Simulation summary

We ran B3LYP-D4/C-PCM with no outer waters on [MnF$_{4}$]2- (solvent: water) (tetrahedral, sextet) and found that its vibrational ZPE is 12.0 kJ/mol, its harmonic frequency ω of the symmetric stretching vibration of the bonds around Mn is 404 cm⁻¹ and its coordination number of manganese is 4.
We ran B3LYP-D4/C-PCM with no outer waters on [WO(O$_{2}$)$_{3}$]2- (solvent: water) (roughly pentagonal bipyramidal, singlet, ligand bound by 6 O; ligand, in any protonation state: peroxide) and found that its vibrational ZPE is 50.0 kJ/mol and its coordination number of tungsten is 7.
When C$_{7}$H$_{5}$O$_{2}$⁻(aq) (singlet; ligand, in any protonation state: benzoate) is calculated with B3LYP-D4/C-PCM with no outer waters, the vibrational ZPE is 269.1 kJ/mol.
We ran B3LYP-D4/C-PCM with no outer waters on [ZnF$_{4}$]2- (solvent: water) (tetrahedral, singlet) and found that its vibrational ZPE is 13.7 kJ/mol, its harmonic frequency ω of the symmetric stretching vibration of the bonds around Zn is 439 cm⁻¹ and its coordination number of zinc is 4.
We ran B3LYP-D4/C-PCM with no outer waters on [MoO(O$_{2}$)$_{3}$]2- (solvent: water) (roughly pentagonal bipyramidal, singlet, ligand bound by 6 O; ligand, in any protonation state: peroxide) and found that its vibrational ZPE is 49.9 kJ/mol and its coordination number of molybdenum is 7.
When [MoF$_{6}$]⁻ in aqueous solution (octahedral, doublet) is calculated with B3LYP-D4/C-PCM with no outer waters, the vibrational ZPE is 28.5 kJ/mol, the harmonic frequency ω of the symmetric stretching vibration of the bonds around Mo is 657 cm⁻¹ and the coordination number of molybdenum is 6.
When [MoO$_{3}$(C$_{2}$O$_{4}$)]2- (solvent: water) (distorted trigonal bipyramidal, singlet, ligand bound by 2 carboxyl O; ligand, in any protonation state: oxalate) is calculated with B3LYP-D4/C-PCM with no outer waters, the vibrational ZPE is 92.0 kJ/mol and the coordination number of molybdenum is 5.
We ran B3LYP-D4/C-PCM with no outer waters on [AgI$_{3}$]2- (solvent: water) (trigonal planar, singlet) and found that its vibrational ZPE is 2.5 kJ/mol, its harmonic frequency ω of the symmetric stretching vibration of the bonds around Ag is 92 cm⁻¹ and its coordination number of silver is 3.
When aqueous [VO4]³⁻ (tetrahedral, singlet) is calculated with B3LYP-D4/C-PCM with no outer waters, the vibrational ZPE is 27.8 kJ/mol, the harmonic frequency ω of the symmetric stretching vibration of the bonds around V is 819 cm⁻¹ and the coordination number of vanadium is 4.
When the CrF$_{6}$³⁻ ion in water solution (octahedral, quartet) is calculated with B3LYP-D4/C-PCM with no outer waters, the vibrational ZPE is 27.5 kJ/mol, the harmonic frequency ω of the symmetric stretching vibration of the bonds around Cr is 470 cm⁻¹ and the coordination number of chromium is 6.
We ran B3LYP-D4/C-PCM with no outer waters on aqueous [GaCl5]²⁻ (trigonal bipyramidal, singlet) and found that its vibrational ZPE is 13.0 kJ/mol, its harmonic frequency ω of the symmetric stretching vibration of the bonds around Ga is 284 cm⁻¹ and its coordination number of gallium is 5.
We ran B3LYP-D4/C-PCM with no outer waters on the LaF$_{6}$³⁻ ion in water solution (octahedral, singlet) and found that its vibrational ZPE is 13.6 kJ/mol, its harmonic frequency ω of the symmetric stretching vibration of the bonds around La is 347 cm⁻¹ and its coordination number of lanthanum is 6.
We ran B3LYP-D4/C-PCM with no outer waters on [GaCl$_{4}$]⁻ in aqueous solution (tetrahedral, singlet) and found that its vibrational ZPE is 11.9 kJ/mol, its harmonic frequency ω of the symmetric stretching vibration of the bonds around Ga is 325 cm⁻¹ and its coordination number of gallium is 4.
When [MnO$_{4}$]⁻ in aqueous solution (tetrahedral, singlet) is calculated with B3LYP-D4/C-PCM with no outer waters, the vibrational ZPE is 34.2 kJ/mol, the harmonic frequency ω of the symmetric stretching vibration of the bonds around Mn is 937 cm⁻¹ and the coordination number of manganese is 4.
We ran B3LYP-D4/C-PCM with no outer waters on aqueous [WO4]²⁻ (tetrahedral, singlet) and found that its vibrational ZPE is 28.0 kJ/mol, its harmonic frequency ω of the symmetric stretching vibration of the bonds around W is 911 cm⁻¹ and its coordination number of tungsten is 4.
When aqueous [SbCl5]²⁻ (square pyramidal, singlet) is calculated with B3LYP-D4/C-PCM with no outer waters, the vibrational ZPE is 9.6 kJ/mol and the coordination number of antimony is 5.
When [VO$_{2}$Cl$_{2}$]⁻ in aqueous solution (tetrahedral, singlet) is calculated with B3LYP-D4/C-PCM with no outer waters, the vibrational ZPE is 23.1 kJ/mol and the coordination number of vanadium is 4.
We ran B3LYP-D4/C-PCM with no outer waters on [RhCl6]3- (solvent: water) (octahedral coordination, spin singlet) and found that its vibrational ZPE is 16.6 kJ/mol, its harmonic frequency ω of the symmetric stretching vibration of the bonds around Rh is 266 cm⁻¹ and its coordination number of rhodium is 6.
We ran B3LYP-D4/C-PCM with no outer waters on aqueous [CoF6]³⁻ (octahedral, singlet) (remark: a species may have a lower form) and found that its vibrational ZPE is 30.1 kJ/mol, its harmonic frequency ω of the symmetric stretching vibration of the bonds around Co is 477 cm⁻¹ and its coordination number of cobalt is 6.
We ran B3LYP-D4/C-PCM with no outer waters on aqueous [NbF7]²⁻ (capped trigonal prismatic, singlet) and found that its vibrational ZPE is 36.7 kJ/mol, its harmonic frequency ω of the symmetric stretching vibration of the bonds around Nb is 596 cm⁻¹ and its coordination number of niobium is 7.
We ran B3LYP-D4/C-PCM with no outer waters on the solute C$_{10}$H$_{8}$N$_{2}$ in liquid H2O (singlet; ligand, in any protonation state: 2,2′-bipyridine) and found that its vibrational ZPE is 414.4 kJ/mol.
When [CrO$_{4}$]2- (solvent: water) (tetrahedral, singlet) is calculated with B3LYP-D4/C-PCM with no outer waters, the vibrational ZPE is 31.8 kJ/mol, the harmonic frequency ω of the symmetric stretching vibration of the bonds around Cr is 898 cm⁻¹ and the coordination number of chromium is 4.
When aqueous [MoF6]³⁻ (octahedral, quartet) is calculated with B3LYP-D4/C-PCM with no outer waters, the vibrational ZPE is 24.1 kJ/mol, the harmonic frequency ω of the symmetric stretching vibration of the bonds around Mo is 466 cm⁻¹ and the coordination number of molybdenum is 6.
When C$_{6}$H$_{4}$NO$_{2}$⁻(aq) (singlet; ligand, in any protonation state: picolinate) is calculated with B3LYP-D4/C-PCM with no outer waters, the vibrational ZPE is 238.0 kJ/mol.